DFT results

hexagonal BN, nearest-neighbor Si_B–V_N pair, at the measured lattice, charge +1, spin 1/2, about C2 symmetry, nucleus: B with 3 N at 1.43 to 1.44 Å, 2.45 Å from the atom with the most spin, mean of 2 alike | r2SCAN on HSE06 geometries (remark: in a test radical the isotropic part was over 25% off the all-electron value) | isotropic ¹¹B hyperfine coupling a: 14.5 MHz | axial ¹¹B hyperfine coupling b (A∥ = a + 2b): 1.91 MHz